formula; method; shortest distance to an W atom at the most stable adsorption site [angstrom]; height above the topmost atom of the clean surface at the most stable adsorption site [angstrom]; Bader charge at the preferred adsorption site [e]; adatom local spin magnetic moment, magnitude, by Hirshfeld analysis at the energetically most favorable site [Bohr magnetons]
single silver adatom on tungsten (110) subjected to 3% in-plane biaxial compression; r2SCAN+rVV10; 2.73; 2.24; -0.15; 0.00